compound	case	functional	remark	result
hydroxylated α-cristobalite SiO2(101) with 4.9 single silanols per nm²	reaction O-H* + SiMe3(NC4H8) → O-SiMe2(NC4H8)* + CH4 (first ligand exchange), 1.63 nm² slab cell	rev-vdW-DF2//r²SCAN+rVV10	not checked against measurements	adsorption energy before reaction (negative if bound) -0.99 eV; reaction energy (from the separated reactants to the separated products) -1.71 eV; reaction energy (from the separated reactants to the separated products, at the best site found) -2.02 eV; reaction energy (from the separated reactants to the adsorbed products, before desorption) -1.86 eV; desorption energy of the gaseous product 0.15 eV
unpassivated, adsorbate-free Si(001) surface, 2×1	reaction SnH4(g) → SnH3* + H* (dissociative adsorption) at neighbouring atoms of two dimers in one row (bare Si and bare Si), 2.36 nm² slab cell	rev-vdW-DF2//r²SCAN+rVV10	not checked against measurements	adsorption energy before reaction (negative if bound) -0.62 eV
bare Mo(110) surface	etch step CH3Cl(g) → CH3 (on 3 Mo) + Cl (on 3 Mo) (CH3Cl breaking its C-Cl bond), lateral cell area of 1.12 nm²	r²SCAN+rVV10	not checked against measurements	adsorption energy before reaction (negative if bound) -0.82 eV; reaction energy (from the separated reactants to the product) -3.60 eV
Si0.5Ge0.5(100)-2×1 capped with one F per dimer atom	etch step (*Si)SiF3 + F2(g) → *SiF + SiF4(g) (F2 breaking the last Si-Si back bond; once the site has reacted with 2 F2), Si site starting with three Si–F bonds (1.56, 1.59, 1.60 Å) and one Si–Si bond (2.34 Å), 1.22 nm² periodic cell	rev-vdW-DF2//r²SCAN+rVV10	not checked against measurements; one random arrangement of the alloy	adsorption energy before reaction (negative if bound) -0.12 eV; reaction energy (from the separated reactants to the separated products) -7.39 eV
beta-Si3N4 (0001) surface, 6.0 NH2/nm² + 6.0 NH/nm²	reaction N-SiCl3* + N2H4 → N-SiCl2(NHNH2)* + HCl (co-reactant's ligand exchange; following N-H* + SiCl4 → N-SiCl3* + HCl; the grafted Si is bonded to one NH of the surface), 1.50 nm² slab cell	r²SCAN+rVV10	not checked against measurements	adsorption energy before reaction (negative if bound) -0.69 eV; reaction energy (from the separated reactants to the separated products, at the best site found) 0.15 eV